Calculated properties

formula, system, theory, result
reactant complex of the gas-phase protolysis Ti(N(CH3)2)2Cl2 + CH3OH → Ti(N(CH3)2)2(CH3O)Cl + HCl, S = 0, ωB97X-D3(BJ), H-Cl bond distance (bond that forms during the reaction) 2.57 angstrom; Mayer bond order (MBO) of the H–Cl bond created during the reaction 0.03
encounter complex in the gas-phase protolytic reaction of W(OH)3Cl3 with H2O yielding W(OH)4Cl2 and HCl, S = 0, ωB97X-D3(BJ), H-Cl bond distance (bond that forms during the reaction) 2.31 angstrom; Mayer bond order (MBO) of the H–Cl bond created during the reaction 0.08
transition state for the gas-phase protolysis reaction WO2(CH3O)Cl + CH3OH → WO2(CH3O)2 + HCl, on the singlet potential energy surface, ωB97X-D3(BJ), length of the forming H–Cl bond 1.46 angstrom; Mayer bond order of the developing hydrogen–chlorine bond 0.64
transition state for the gas-phase protolysis reaction HfCl2I2 + HI → HfClI3 + HCl, on the singlet potential energy surface, ωB97X-D3(BJ), length of the forming H–Cl bond 1.61 angstrom; Mayer bond order of the developing hydrogen–chlorine bond 0.38
the transition state of the gas-phase protolysis WCl2F3 + HF → WClF4 + HCl, doublet path, ωB97X-D3(BJ), length of the forming H–Cl bond 1.49 angstrom; Mayer bond order of the developing hydrogen–chlorine bond 0.59
encounter complex in the gas-phase protolytic reaction of RuCl2(CO)3 with N2H4 yielding Ru(NH2NH)Cl(CO)3 and HCl, S = 0, ωB97X-D3(BJ), H-Cl bond distance (bond that forms during the reaction) 2.42 angstrom; Mayer bond order (MBO) of the H–Cl bond created during the reaction 0.08
transition state for the gas-phase protolysis reaction SiHClI2 + HI → SiHI3 + HCl, on the singlet potential energy surface, ωB97X-D3(BJ), length of the forming H–Cl bond 1.38 angstrom; Mayer bond order of the developing hydrogen–chlorine bond 0.71
reactant complex of the gas-phase protolysis WOCl4 + CH3C(O)OH → WO(CH3C(O)O)Cl3 + HCl, S = 0, ωB97X-D3(BJ), H-Cl bond distance (bond that forms during the reaction) 2.14 angstrom; Mayer bond order (MBO) of the H–Cl bond created during the reaction 0.12
the transition state of the gas-phase protolysis ZrCl4 + HN(CH3)2 → Zr(N(CH3)2)Cl3 + HCl, singlet path, ωB97X-D3(BJ), length of the forming H–Cl bond 1.31 angstrom; Mayer bond order of the developing hydrogen–chlorine bond 0.86
the transition state of the gas-phase protolysis Nb(CH3O)2Cl3 + CH3OH → Nb(CH3O)3Cl2 + HCl, singlet path, ωB97X-D3(BJ), length of the forming H–Cl bond 1.39 angstrom; Mayer bond order of the developing hydrogen–chlorine bond 0.73
the reactant complex of the gas-phase protolysis WO2Cl2 + (CH3)3CNH2 → WO2((CH3)3CNH)Cl + HCl, singlet, ωB97X-D3(BJ), H-Cl bond distance (bond that forms during the reaction) 2.53 angstrom; Mayer bond order (MBO) of the H–Cl bond created during the reaction 0.02
transition state for the gas-phase protolysis reaction WO2Cl2 + CH3SH → WO2(CH3S)Cl + HCl, on the singlet potential energy surface, ωB97X-D3(BJ), length of the forming H–Cl bond 1.42 angstrom; Mayer bond order of the developing hydrogen–chlorine bond 0.64
the transition state of the gas-phase protolysis PtClF(CO)2 + HF → PtF2(CO)2 + HCl, singlet path, ωB97X-D3(BJ), length of the forming H–Cl bond 1.59 angstrom; Mayer bond order of the developing hydrogen–chlorine bond 0.46